| crystal | symmetry | case | theory | remark | net μ_spin per cell [μ_B] | largest atomic spin magnetic moment [μ_B] |
|---|---|---|---|---|---|---|
| LaN₂OTa | Pbcm, #57 | neutral vacancy on the Ta sublattice, cell size N_atoms = 40 | GGA-PBEsol | - | 5 | 0.666 |
| ordered HfSnS₁.₅Se₂.₅ | P3m1, #156 | Bi replacing Se (site 3 of 5), substituted fraction x = 1/15 | r²SCAN | doubtful: the moment doesn't fit the electron count, so bands are partly filled on this k-mesh | 0.750 | 0.293 |
| AgInGeS4 | I-4 | Sn substituting for In, 1 in 5 | r²SCAN | - | 1 | 0.175 |
| pyrite-type magnesium dioxide | - | Bi replacing Mg, substituted fraction x = 1/16 | r²SCAN | - | 1 | 0.457 |
| ordered Ba₀.₈Ca₀.₂F₂ | I4/m, #87 | neutral vacancy on the F sublattice (7-fold site), cell size N_atoms = 30 | GGA-PBEsol | - | 1 | 0.037 |
| yttrium sesquisulfide (Y₂S₃) | Pnma, #62 | As replacing S (5-fold site), 8.33% As doping | GGA-PBEsol | doubtful | 0.334 | 0.129 |
| InGa2Sb3 | Cc | Ti substituting for Ga (site 1 of 2), 1 in 12 | HSE06+SOC | - | 1.004 | 0.047 |
| monoclinic lanthanum orthoniobate | - | Al replacing Nb, substituted fraction x = 1/4 | GGA-PBEsol | - | 2 | 0.425 |
| C₆Mn₂N₆Ru | P3̄1m, #162 | neutral vacancy on the Mn sublattice, cell size N_atoms = 30 | GGA-PBEsol | - | 3 | 4.186 |
| anorpiment (diarsenic trisulfide) | P1̄, #2 | Sb replacing S (site 5 of 6), substituted fraction x = 1/24 | r2SCAN+D3(BJ)-ATM | - | 1 | 0.384 |
| rhombohedral bismuth iron oxide | - | B replacing Fe, substituted fraction x = 1/8 | r²SCAN | - | 5 | 3.890 |
| GST-124 (GeSb₂Te₄) | R3m, #160 | Fe replacing Ge, substituted fraction x = 1/4 | HSE | doubtful | 3.999 | 3.483 |
| defect pyrochlore potassium metaniobate | - | Zr replacing Nb, substituted fraction x = 1/8 | GGA-PBEsol | - | 0.963 | 0.055 |
| CaRb₂Se₄Zn₂ | C2/m, #12 | neutral vacancy on the Ca sublattice, cell size N_atoms = 36 | r²SCAN | - | 2 | 0.244 |
| AlBaFO₄Sr₂ | I4/mcm, #140 | In replacing Sr, substituted fraction x = 1/8 | OFR2 | - | 1 | 0.400 |
| ordered AlP₀.₁₂₅As₀.₆₂₅Sb₀.₂₅ | Cm, #8 | neutral vacancy on the Sb sublattice (site 1 of 2), cell size N_atoms = 48 | r²SCAN | - | 1 | 0.144 |
| Mn₃RhTe₈ | - | neutral Rh-on-Mn antisite defect in a sheet, cell size N_atoms = 36 | HISS | - | 22.42 | 3.868 |
| GaAl2P3 | P63mc | neutral P vacancy (next to 3 Al and 1 Ga), 36-atom cell | GGA-PBEsol | doubtful: the moment doesn't fit the electron count, so bands are partly filled on this k-mesh | 0.875 | 0.083 |
| HgMg₃Te₆Zn₂ | P3m1, #156 | neutral vacancy on the Zn sublattice (site 2 of 2), cell size N_atoms = 36 | GGA-PBEsol | doubtful: the moment doesn't fit the electron count, so bands are partly filled on this k-mesh | 1.224 | 0.155 |
| CaO₆Y₂Zr | R3, #146 | Cd replacing Y (site 2 of 2), substituted fraction x = 1/8 | DFT-LDA | - | 1 | 0.156 |
| calcium metaniobate (CaNb₂O₆) | C2/m, #12 | neutral vacancy on the Ca sublattice, cell size N_atoms = 36 | r²SCAN | - | 2 | 0.582 |
| Cu₂HgS₂Se₂Si | Fmm2, #42 | Fe replacing Si, substituted fraction x = 1/4 | GGA-PBEsol | doubtful: the moment doesn't fit the electron count, so bands are partly filled on this k-mesh | 3.333 | 2.728 |
| LiNbTe2 | P63/mmc | Ti substituting for Nb, 1 in 8 | DFT-LDA | doubtful | 0.107 | 0.036 |
| RaCoO6At | P312 | neutral Cu interstitial, 27-atom cell | Hartree-Fock | - | 1 | 0.213 |